Task: estimate the DFT-r2SCAN result for the (110) surface of Sc3Au2Cu (P4/mmm) (11.7 Å film).
Answer: average DOS within approximately ±0.2 eV of the Fermi level 0.713 states/eV per atom

Task: estimate the DFT-HSE06 result for the (11-20) surface of La6RhCo2 (P-31m) (3.5 Å film).
Answer: average DOS within approximately ±0.2 eV of the Fermi level 0.855 states/eV per atom

Q: What does WC give for a thin film exposing the (001) face of TaPt<sub>2</sub> (about 10 Å thick, with Pd for the outermost Pt)?
A: The average DOS within approximately ±0.2 eV of the Fermi level is 0.796 states/eV per atom.

Q: What does DFT-PBEsol give for a thin film exposing the (110) face of GaSnBi (about 12 Å thick, with Zn for the outermost Ga) (remark: doubtful)?
A: The average DOS within approximately ±0.2 eV of the Fermi level is 0.563 states/eV per atom.

Q: What does r2SCAN+rVV10 give for the (001) face of HfTiN<sub>2</sub> (I4<sub>1</sub>/amd) (6.5 Å film)?
A: The average DOS within approximately ±0.2 eV of the Fermi level is 0.439 states/eV per atom.

Task: estimate the DFT-PBEsol result for the (11-20) face of V<sub>2</sub>GaC (R3m) (5.8 Å film).
Answer: average DOS within approximately ±0.2 eV of the Fermi level 0.757 states/eV per atom, electron spin polarization in an energy window around E<sub>F</sub> 23.47 % and maximum local spin moment 0.696 Bohr magnetons

Q: What does DFT-r2SCAN give for the (110) face of Hf<sub>2</sub>NiC (Cmcm) (6.5 Å film)?
A: The average DOS within approximately ±0.2 eV of the Fermi level is 0.559 states/eV per atom.

Task: estimate the HISS result for Zr2Rh2Au (P4/mbm).
Answer: average DOS within approximately ±0.2 eV of the Fermi level 0.540 states/eV per atom

Task: estimate the DFT-HSE06 result for the (10-10) face of CoNiW<sub>2</sub>P<sub>4</sub> (P-3m1) (8.6 Å film).
Answer: average DOS within approximately ±0.2 eV of the Fermi level 0.331 states/eV per atom

Task: estimate the HISS+SOC result for the (110) face of IrPtSi (F-43m) (8.0 Å film).
Answer: average DOS within approximately ±0.2 eV of the Fermi level 0.361 states/eV per atom

Q: What does DFT-HSE06 give for the (100) face of FeCoPt<sub>4</sub>Ni<sub>2</sub> (I4/mmm) (7.6 Å film)?
A: The average DOS within approximately ±0.2 eV of the Fermi level is 0.296 states/eV per atom, the electron spin polarization in an energy window around E<sub>F</sub> is -30.17 % and the maximum local spin moment is 3.696 Bohr magnetons.

Task: estimate the DFT-r2SCAN result for the (11-20) face of Co<sub>2</sub>Ni<sub>7</sub> (P-31m) (4.2 Å film).
Answer: average DOS within approximately ±0.2 eV of the Fermi level 1.050 states/eV per atom, electron spin polarization in an energy window around E<sub>F</sub> -73.20 % and maximum local spin moment 2.062 Bohr magnetons

Q: What does DFT (LDA) give for Ti<sub>2</sub>GaN (R3m)?
A: The average DOS within approximately ±0.2 eV of the Fermi level is 0.472 states/eV per atom and the mean magnitude of the group velocity on the Fermi surface is 3.249 10⁵ m/s.

Task: estimate the r2SCAN+SOC result for the (10-10) face of YPd<sub>2</sub>Sn (P6<sub>3</sub>/mmc) (11.8 Å film).
Answer: average DOS within approximately ±0.2 eV of the Fermi level 0.465 states/eV per atom

Task: estimate the DFT-r2SCAN result for the (100) face of CuGaAl (P4/nmm) (16.3 Å film).
Answer: average DOS within approximately ±0.2 eV of the Fermi level 0.320 states/eV per atom

Q: What does DFT-r2SCAN give for the (11-20) face of Ta<sub>2</sub>NbWC<sub>4</sub> (R3m) (4.7 Å film)?
A: The average DOS within approximately ±0.2 eV of the Fermi level is 0.517 states/eV per atom.

Q: What does optB88-vdW give for the (10-10) face of HfNiGa (P-62m) (11.8 Å film)?
A: The average DOS within approximately ±0.2 eV of the Fermi level is 0.595 states/eV per atom.

Task: estimate the DFT-HSE06 result for the (010) face of Y<sub>2</sub>Fe<sub>2</sub>CSn<sub>2</sub> (C2/m) (10.1 Å film).
Answer: average DOS within approximately ±0.2 eV of the Fermi level 0.324 states/eV per atom, electron spin polarization in an energy window around E<sub>F</sub> 32.78 % and maximum local spin moment 2.429 Bohr magnetons

Q: What does DFT (LDA) give for the (110) face of MgRuIn<sub>2</sub> (Cmcm) (9.7 Å film)?
A: The average DOS within approximately ±0.2 eV of the Fermi level is 0.687 states/eV per atom.

Task: estimate the DFT (LDA) result for a nanosheet of NbSeTe (R3m) (3 layers).
Answer: average DOS within approximately ±0.2 eV of the Fermi level 0.996 states/eV per atom

Task: estimate the DFT-HSE06 result for the (11-20) face of CaPtP (P-6m2) (4.0 Å film).
Answer: average DOS within approximately ±0.2 eV of the Fermi level 0.491 states/eV per atom

Q: What does DFT-HSE06 give for the (10-10) surface of Sc4Rh2NiGa (R-3m) (6.5 Å film)?
A: The average DOS within approximately ±0.2 eV of the Fermi level is 0.504 states/eV per atom.

Q: What does r2SCAN+D3(BJ)-ATM+SOC give for the (101) face of Y<sub>8</sub>Ti (I4/mmm) (8.8 Å film)?
A: The average DOS within approximately ±0.2 eV of the Fermi level is 1.629 states/eV per atom.

Task: estimate the DFT-r2SCAN result for the (11-20) surface of TiNb3C2P2 (P3m1) (4.9 Å film).
Answer: average DOS within approximately ±0.2 eV of the Fermi level 0.458 states/eV per atom

Task: estimate the DFT (LDA) result for the (110) face of Ta<sub>3</sub>Cr (P4/mmm) (8.9 Å film).
Answer: average DOS within approximately ±0.2 eV of the Fermi level 1.036 states/eV per atom

Task: estimate the DFT-r2SCAN result for the (110) face of Ca<sub>2</sub>Ru<sub>3</sub>O<sub>8</sub> (C2/m) (14.9 Å film).
Answer: average DOS within approximately ±0.2 eV of the Fermi level 0.265 states/eV per atom and maximum local spin moment 1.250 Bohr magnetons

Q: What does DFT-PBEsol give for the (001) face of dihafnium nitride (Pnnm) (9.6 Å film)?
A: The average DOS within approximately ±0.2 eV of the Fermi level is 0.617 states/eV per atom.

Task: estimate the DFT-PBEsol result for the (11-20) face of Hf<sub>4</sub>Sb<sub>2</sub>AsP (P-3m1) (3.8 Å film).
Answer: average DOS within approximately ±0.2 eV of the Fermi level 0.596 states/eV per atom

Task: estimate the r2SCAN+SOC result for the (0001) surface of V4W (R-3m) (13.0 Å film).
Answer: average DOS within approximately ±0.2 eV of the Fermi level 1.443 states/eV per atom

Q: What does DFT-r2SCAN give for the (100) surface of ZrTi2C3 (I4/mmm) (9.4 Å film)?
A: The average DOS within approximately ±0.2 eV of the Fermi level is 0.304 states/eV per atom.

Task: estimate the N12 result for the (0001) face of Pt<sub>3</sub>Cu<sub>2</sub> (R-3m) (10.8 Å film).
Answer: average DOS within approximately ±0.2 eV of the Fermi level 0.760 states/eV per atom

Task: estimate the r2SCAN+SOC result for the (0001) surface of Pt2AgTe3 (P-3m1) (15.5 Å film).
Answer: average DOS within approximately ±0.2 eV of the Fermi level 0.205 states/eV per atom